Simulation summary

According to r²SCAN, cubic perovskite CsCdBr3 (Pm-3m) has a mass per unit volume of 4.73 g/cm^3, an energy above the lowest-energy combination of other phases of 21 meV atom⁻¹ and an E$_{coh}$ of 2.63 eV per atom. Experimentally, CsCdBr3 (hexagonal, P63/mmc) has a density of 4.77 g/cm³. According to r²SCAN, ThPt3B (P4mm) has an average volume per atom of 17 A^3/atom.